MgO in Fm-3m, F on O's site next to Sc on Mg's site, in its lowest form at each charge by DD-r2SCAN (remark: the pair may not be bound; not checked against measurements) => relaxation volume at charge +2, Fermi level at the top of the valence band 8.2 Å^3, trace of the relaxation volume tensor for q = +2, E_F at the CBM 28.9 Å^3, formation energy shift per percent of tensile biaxial (001) strain, q = +2, at E_F = E_V -129 meV/%, slope of defect formation energy vs. tensile strain, uniaxial stress along [110], charge +2, Fermi level at the valence band edge -61 meV/%
zinc-blende GaSb in F-43m, vacancy of Sb next to interstitial H, in its lowest form at each charge by HSE06 (remark: not checked against measurements) => relaxation volume at charge +2, Fermi level at the top of the valence band 19.0 Å^3, trace of the relaxation volume tensor for q = +2, E_F at the CBM 67.9 Å^3, formation energy shift per percent of tensile biaxial (001) strain, q = +2, at E_F = E_V -74 meV/%, dE_f/dε for uniaxial stress ∥ [110] (ε > 0 in tension, q = +2, E_F = E_VBM, min. over orientations) -39 meV/%, upper limit over orientations of the formation energy vs. tensile strain slope, uniaxial stress along [110], charge +2, Fermi energy at the valence band edge -32 meV/%